First-principles data

## low-density amorphous InGaZnO₄ (5.24 g/cm³), In atom (bonded to 5 O; 2.75 Å from the defect) at interstitial H (charge +1; as a hydroxyl; nearest metals In at 2.6 Å, Zn at 2.6 Å, Ga at 2.7 Å, In at 2.8 Å and Zn at 2.8 Å)
r²SCAN results
remark: not checked against measurements; a learned potential made the glass; without the cell's charged background, about 0.2 eV higher per unit of positive charge; with the core hole its sign may differ
In 1s BE shift (initial state only) vs. mean In BE of the defect-free film: 0.45 eV
initial-state ΔBE(In 1s) vs. the same atom without the defect: 0.29 eV